DFT results

With LAK on r²SCAN geometries, we obtain for an O atom (bonded to 1 In and 2 Ga at 1.84 to 2.18 Å) (the higher in coupling of 2 such) in amorphous InGaZnO4 with a low mass density of 5.53 g cm⁻³ (non-defective cell, melt-quench realization 4) (remark: such values missed their lab check; a learned potential made the glass) a quadrupole coupling C_Q of ¹⁷O of 5.26 MHz.
With ωB97M-V//ωB97X-D3(BJ), we obtain for electron-impact ion-pair formation from gas-phase GeH3I giving GeH3⁺ and I⁻ (remark: not checked against measurements) a thermochemical threshold energy at 0 K of 7.72 eV.
Calculations on a Ga atom (bonded to 5 O; 3.83 Å from the defect) at interstitial H (charge -1; as H on metal; nearest metals Zn at 1.9 Å, In at 1.9 Å, Ga at 2.6 Å, In at 2.8 Å and Zn at 2.8 Å) in amorphous phase of In-Ga-Zn-O with 1:3:2 cation stoichiometry with HSE06 on r²SCAN geometries (remark: such values missed their lab check; a learned potential made the glass; usually not the lowest form at this charge; includes a lasting rearrangement of the glass; the sign means little, as η is near 1) yield a quadrupole coupling C_Q of ⁷¹Ga of 20.8 MHz.
With r²SCAN molecular dynamics, we obtain for the recoil ejection of Al from the surface of adsorbate-free Al(110) (topmost Al, 7-fold coordinated to Al atoms of the surface, recoiling along the outward normal with an initial 4.102 eV, lateral cell area 0.90 nm², 0 K, single MD trajectory) a rise of the Al (at 9.73 fs) of 0.52 Å, a rise of the Al (at 20.57 fs) of 1.05 Å, a rise of the Al (at 30.44 fs) of 1.50 Å, a rise of the Al (at 43.45 fs) of 2.04 Å, a rise of the Al (at 58.16 fs) of 2.57 Å and a rise of the Al (at 72.36 fs) of 3.01 Å.
With r²SCAN-D4//ωB97X-D3(BJ), we obtain for the gas-phase dissociative ionization e⁻ + AsH(OMe) → AsH⁺ + OCH3 + 2 e⁻ (remark: not checked against measurements) a thermochemical threshold energy at 0 K of 12.44 eV.
With r²SCAN, we obtain for an O atom (bonded to 3 In and 1 Ga; 3.30 Å from the defect) at interstitial H (charge -1; as a hydroxyl; nearest metals Ga at 2.5 Å, Ga at 2.6 Å, In at 2.7 Å, In at 2.7 Å and In at 2.8 Å) in amorphous In-Ga-Zn oxide (In:Ga:Zn = 2:1:1) (remark: such values missed their lab check; a learned potential made the glass; metals trap two of the electrons, and in HSE06 such forms are almost never as stable as charge +1; includes a lasting rearrangement of the glass) a quadrupole coupling C_Q of ¹⁷O of -3.34 MHz and a field-gradient asymmetry η of 0.50.
With PBEsol on rescaled r²SCAN geometries, we obtain for a free-standing 1.23 nm diameter [10-10] nanowire of TaN [P-6m2] (56 atoms per repeat, as Ta28N28, 300 K, current along the wire) (remark: not checked against measurements; the k-mesh may miscount a channel) a ballistic conductance of 2.78 G₀, a ballistic conductance per cross-sectional area of 0.183 ×10¹⁵ S/m², a ratio to the bulk's ballistic conductance per area of 3.96, a ratio to the bulk's conductivity (at the same constant relaxation time) of 1.14 and a share of the ballistic conductance in the majority spin channel of 60 %.
Calculations on a Zn atom (bonded to 4 O; 3.48 Å from the defect) at an O vacancy holding one H (charge -1; as H on metal; the missing O was bonded to 3 Ga; nearest metals Ga at 1.5 Å, Ga at 1.7 Å, Ga at 2.1 Å, Ga at 3.2 Å and Ga at 3.4 Å) in amorphous Ga-Zn oxide (Ga:Zn = 5:1) with r²SCAN (remark: such values missed their lab check; a learned potential made the glass; metals trap two of the electrons, and in HSE06 such forms are almost never as stable as charge +1) yield a quadrupole coupling C_Q of ⁶⁷Zn of 18.5 MHz and a field-gradient asymmetry η of 0.56.
With optB88-vdW//rev-vdW-DF2, we obtain for nickel–CH3CH(CH3)NCHCNCH(CH3)CH3 fragment on the Si-terminated NiSi2(111) surface (remark: the same calculation in rev-vdW-DF2 missed its lab check) a formation energy (against Ni(s), CH4(g), NH3(g) and H2(g)) of 6.17 eV.
With harmonic transition-state theory on RPBE//rev-vdW-DF2, we obtain for the reaction Ir(EtCp)(cod)* → Ir(cyclo[C(CHCH3)CHCHCHCH])(cod)* + H* on Ir(111) precovered with 1.2 (EtCp) per nm² (1.61 nm² cell, cod: 1,5-cyclooctadiene) (remark: the barrier may be too high, as the path starts above the reactants' lowest state; any barrier to entering the layer is left out; may be too fast, as any rise to the separated fragments isn't counted) a log10 of the reaction probability per collision from the gas (300 °C, if the layer doesn't block it) of -21.9.
Calculations on the aqueous deprotonation reaction [Zn(H3SiO4)(H2O)5]⁺ → [Zn(H3SiO4)(OH)(H2O)4] + H⁺ (ligand, in any protonation state: silicate) with ωB97M-V/SMD//B3LYP-D4 with 12 explicit outer waters (remark: this method missed its lab check; the method's mean absolute error on like measurements is 1.6 log units) yield a pKa at 25 °C of 8.4 and a standard Gibbs energy of reaction at 25 °C of 48.2 kJ/mol.
With r²SCAN with HSE06 band edges, we obtain for the Cr_{Sc} defect in ordered Sc0.125Al0.875N [Cm] (ordered alloy) (remark: less sure for a partly filled d or f shell; an unsure finite-size correction; the carriers may be the host's own; a charge may not be stable; the host's gap may be too narrow; this method missed its lab check) a transition level above valence band (+3/+2) of 0.44 eV and a transition level below conduction band (+3/+2) of 4.91 eV.
Calculations on MoOCl4 adsorbed on amorphous WO3 with an OH density of 4.1 nm⁻², as a model of native W oxide (1.46 nm² surface unit cell) with transition-state theory on optB88-vdW//r²SCAN+rVV10 (remark: not checked against measurements; one patch of a glass that a learned potential made) yield a Arrhenius activation energy of molecular desorption (250 °C) of 0.91 eV, a log10 of the rate constant of molecular desorption in s⁻¹ (150 °C) of 6.2, a log10 of the rate constant of molecular desorption in s⁻¹ (250 °C) of 8.3, a log10 of the rate constant of molecular desorption in s⁻¹ (350 °C) of 9.7 and a log10 of the rate constant of molecular desorption in s⁻¹ (450 °C) of 10.6.
Calculations on C2H4/α-quartz SiO2(0001), geminal silanol density 9.7 nm⁻² (molecular adsorption, coverage 0.70 nm⁻²) with ωB97M-V//r²SCAN+rVV10 (remark: the same calculation in r2SCAN+rVV10 missed its lab check) yield an adsorption energy (negative if bound) of -0.24 eV.
With PBEsol ΔSCF on r²SCAN+rVV10 geometries, we obtain for a C atom (in C6H13S; bonded to 3 H and C) of reacted HexSH (split into C6H13S (on W) and H (on W)) on bare W(110) slab (0.88 nm⁻² coverage) (remark: its lab check passed, but had no case like this; other products may be lower) a core-level C 1s binding energy (from the Fermi level, calibrated to one measured line) of 284.56 eV.
With rev-vdW-DF2, we obtain for adsorbed cyclo[C(CH2)CCHCHCH] on the Si-terminated PtSi(011) surface (axes b < a < c) (remark: this method missed its lab check) a formation energy (against CH4(g) and H2(g)) of 6.13 eV.
Calculations on the reaction C2H4* → 2 CH2* on Al/Sc-terminated Al3Sc(111) with r²SCAN+rVV10//rev-vdW-DF2 (remark: not checked against measurements) yield a reaction energy (each species adsorbed separately) of -0.67 eV.
With PBEsol ΔSCF on r²SCAN+rVV10 geometries, we obtain for an N atom (in C8H25MoN4; bonded to 2 C and Mo; one of 2 alike) of reacted Mo(NMe2)4 (turned into C8H25MoN4 (with H from the slab, on O)) on am-Al2O3 with a surface OH concentration of 7.2 per nm² (0.90 nm⁻² coverage) (remark: its lab check passed, but had no case like this; one small patch, and a learned potential made the glass; the surface is metastable, as it has a lower form; other products may be lower) a core-level N 1s binding energy (from the vacuum level of the adsorbate-free surface, calibrated to one measured line) of 404.03 eV.
With r²SCAN+rVV10, we obtain for a freestanding (001)-oriented brookite (Pbca) TiO2 film 7 cation layers thick (clean slab, indexed to a 9.2 × 5.4 × 5.1 Å bulk cell) (remark: not checked against measurements) a mean bond length of O bound to 2 cations (at the surface) of 1.83 Å and a mean Bader charge of O bound to 2 cations (at the surface) of -1.12 e.
Calculations on the reaction SiCl(CH3)2* → Si(CH3)2* + Cl* on Ni(111) with RPBE//rev-vdW-DF2 yield an activation barrier from the adsorbed reactant of 0.10 eV.
With PBEsol ΔSCF on r²SCAN+rVV10 geometries, we obtain for a C atom (in C2H5Ga; bonded to 2 H, C and Ga) of reacted GaEt3 (split into C2H5Ga (on Al and Ru) and 2 × C2H5 (on Ru)) on bare RuAl(110) surface (1.00 nm⁻² coverage) (remark: not checked against measurements; other products may be lower) a core-level C 1s binding-energy shift (relative to C bonded to 2 H, C and Ga in gaseous GaEt3, after adding the adsorbate-free surface's work function) of -0.76 eV.
With PBEsol + dilute-defect thermodynamics, we obtain for CuAl2 [I4/mcm] (0.2 at% Al above stoichiometry) (remark: the same calculation in r2SCAN missed its lab check on diffusion in compounds; a lower path may exist) an effective activation energy at 300 °C of diffusion by the Cu antisite-vacancy pair, formation plus migration (in the basal plane) of 3.56 eV and an effective activation energy at 300 °C of diffusion by the divacancy, formation plus migration (in the basal plane) of 2.65 eV.
Calculations on a short-circuited Al(111)/HfO2(111)/Al(111) capacitor with the film in the ferroelectric Pca2_1 phase (thickness 6 cation planes, fcc-Al strained in plane to the ferroelectric, atomically sharp interfaces, monodomain, polarization with respect to the cubic fluorite phase) with r²SCAN+rVV10 (remark: not checked against measurements) yield an out-of-plane electric field in the film (negative if it opposes the polarization) of 1.1 MV/cm.
With ωB97M-V//ωB97X-D3(BJ), we obtain for gaseous Hf(OMe) (name: methoxohafnium) (remark: spin-contaminated) a Hf 5d share of the orbital emptied by vertical ionization of 90 %, a share of the orbital emptied by vertical ionization that lies outside the free atoms' occupied shells of 10 % and a root-mean-square radius of the orbital emptied by vertical ionization of 1.4 Å.
With GGA-PBEsol, we obtain for Co segregant at the coincidence interface between Mo(110) and β-Si3N4(0001) (1.05 nm² of interface per solute atom, surface cell ratio 15:2, relative rotation 19.5°, residual Si3N4 strain 3.6% / 1.5%) (remark: the same calculation in r2SCAN missed its lab check; an idealized interface, with no sites tried inside the Si3N4; includes a transfer of charge that parted faces wouldn't have) a Rice-Wang change in the work of separation per solute atom (negative if embrittling) (solute on the Si3N4 fracture surface) of 1.04 eV.
Calculations on gaseous RhCp(thf) (name: (cyclopentadienyl)(tetrahydrofuran)rhodium) with ωB97M-V without VV10//ωB97X-D3(BJ) yield a dipole moment of 4.42 D.
With r²SCAN+rVV10, we obtain for Nb/N co-substituted polar orthorhombic Hf0.5Zr0.5O2, Nb at 6.25% of the cation sublattice and N at 3.12% of the anion sublattice (no applied stress, Hf15Zr15Nb2O62N2 quasirandom supercell (one configuration), homogeneous reversal via polar-spacer layer interchange) (remark: another path to the same state is lower) a volume per cation site (at the transition state) of 35.61 Å³ and a theoretical band gap (at the transition state) of 3.81 eV.
With r²SCAN, we obtain for an In atom (bonded to 5 O; 3.18 Å from the defect) at an O vacancy holding one H (charge +1; as H on metal; the missing O was bonded to 1 In and 3 Zn; nearest metals Zn at 2.0 Å, Zn at 2.1 Å, Zn at 2.4 Å, In at 2.5 Å and In at 3.0 Å) in amorphous phase of In-Ga-Zn-O with 3:1:1 cation stoichiometry (remark: not checked against measurements; a learned potential made the glass; without the cell's charged background, about 0.2 eV higher per unit of positive charge; with the core hole its sign may differ) an initial-state In 1s binding-energy shift (relative to its element's mean in the defect-free film) of 0.15 eV and an initial-state In 1s binding-energy shift (relative to the same atom without the defect) of -0.01 eV.
Calculations on a Zn atom (bonded to 4 O; 3.58 Å from the defect) at interstitial H (charge +1; as a hydroxyl; nearest metals Zn at 2.2 Å, Zn at 2.4 Å, Zn at 2.5 Å, Ga at 2.5 Å and In at 2.7 Å) in amorphous In-Ga-Zn oxide (In:Ga:Zn = 1:1:2) with HSE06 on r²SCAN geometries (remark: such values missed their lab check; a learned potential made the glass) yield a quadrupole coupling C_Q of ⁶⁷Zn of 24.1 MHz.
With harmonic transition-state theory on RPBE//rev-vdW-DF2, we obtain for the splitting of surface-bound MoI into adsorbed molybdenum and iodine atoms on Mo(111) a log10 of the forward rate constant in s⁻¹ (200 °C) of 9.1, a log10 of the forward rate constant in s⁻¹ (300 °C) of 9.6, a log10 of the forward rate constant in s⁻¹ (400 °C) of 10.0 and a log10 of the backward rate constant in s⁻¹ (300 °C, per site at unit coverages) of 8.5.
With harmonic transition-state theory on optB88-vdW//rev-vdW-DF2, we obtain for Cl loss from cyclic CH(SiCl3)CHCHCHCH* to cyclic CH(SiCl2)CHCHCHCH* and adsorbed Cl on Si-terminated TaSi2(10-12) (remark: the same calculation in rev-vdW-DF2 missed its lab check on barriers) a log10 of the forward rate constant in s⁻¹ (200 °C) of -1.4, a log10 of the forward rate constant in s⁻¹ (300 °C) of 1.1, a log10 of the forward rate constant in s⁻¹ (400 °C) of 2.9, a log10 of the backward rate constant in s⁻¹ (300 °C, per site at unit coverages) of -6.1 and a log10 of the reaction probability per collision from the gas (300 °C) of -7.3.
With RPBE//rev-vdW-DF2, we obtain for Mo(N(CH3)2) adsorbed on Mo/Si-terminated tetragonal MoSi2(110) (remark: the same calculation in rev-vdW-DF2 missed its lab check) a formation energy (against Mo(s), CH4(g), NH3(g) and H2(g)) of 3.08 eV.